According to r2SCAN+rVV10, the (01-11) Cd<sub>4</sub>CaTe<sub>5</sub> surface in P3m1 (remark: perhaps lowered by a distortion) has a surface energy of 0.38 J/m².

At the r2SCAN meta-GGA level, the (110) SnAg<sub>2</sub>Lu<sub>2</sub> surface in P4/mbm shows a surface energy of 1.12 J/m².

At the r2SCAN meta-GGA level, the (100) Sc<sub>4</sub>O surface in P2/m shows a surface energy of 1.45 J/m².

According to r2SCAN meta-GGA, the (10-13) AuSrAs surface in P6<sub>3</sub>/mmc has a surface energy of 0.80 J/m².

At the r2SCAN meta-GGA level, the (0001) AlFe<sub>2</sub>Dy surface in P-3m1 shows a surface energy of 1.73 J/m².

According to r2SCAN meta-GGA, the (010) ordered In<sub>0.9375</sub>Al<sub>0.0625</sub>Sb surface in Cm has a surface energy of 0.39 J/m².

At the r2SCAN meta-GGA level, the (21-32) Ru<sub>3</sub>Sc<sub>5</sub> surface in P6<sub>3</sub>/mcm (remark: perhaps lowered by a distortion) shows a surface energy of 1.45 J/m².

According to DFT (PBEsol), the (151) Al<sub>5</sub>Ge surface in Cmmm has a surface energy of 0.91 J/m².